Tl2IBr (No. 38)
functional: r²SCAN+rVV10, averaged at 300 K
mean hole mass: 0.53 mₑ